First-principles data

Compound, Symmetry, Method, Result
tetragonal Ag2BaSr2, #127, r²SCAN, mean Bader atomic volume of barium 42.5 Å^3; mean Bader atomic volume of strontium 25.8 Å^3; mean Bader atomic volume of silver 43.3 Å^3
monoclinic Br6CaHg2, #15, r2SCAN+rVV10, mean Bader atomic volume of calcium 13.8 Å^3; mean Bader atomic volume of mercury 26.0 Å^3; mean Bader atomic volume of bromine 37.5 Å^3
rhombohedral Na4S8ScY3, #166, r²SCAN, mean Bader atomic volume of sodium 9.3 Å^3; mean Bader atomic volume of yttrium 14.2 Å^3; mean Bader atomic volume of scandium 10.5 Å^3; mean Bader atomic volume of sulfur 32.8 Å^3
Y4MgIn2, R-3m, r²SCAN, mean Bader atomic volume of yttrium 21.8 Å^3; mean Bader atomic volume of magnesium 16.6 Å^3; mean Bader atomic volume of indium 49.4 Å^3
monoclinic C17H13ClO2, #4, r2SCAN+rVV10, mean Bader atomic volume of carbon 10.1 Å^3; mean Bader atomic volume of hydrogen 6.6 Å^3; mean Bader atomic volume of oxygen 14.5 Å^3; mean Bader atomic volume of chlorine 31.2 Å^3
orthorhombic Cu5LaZn7, #44, r²SCAN, mean Bader atomic volume of lanthanum 20.7 Å^3; mean Bader atomic volume of copper 13.7 Å^3; mean Bader atomic volume of zinc 14.5 Å^3
BaPd5Sn3, Cmcm, r²SCAN, mean Bader atomic volume of barium 28.1 Å^3; mean Bader atomic volume of palladium 20.8 Å^3; mean Bader atomic volume of tin 21.0 Å^3
orthorhombic Au2SnTe3, #44, r2SCAN+rVV10, mean Bader atomic volume of gold 29.3 Å^3; mean Bader atomic volume of tin 27.7 Å^3; mean Bader atomic volume of tellurium 35.3 Å^3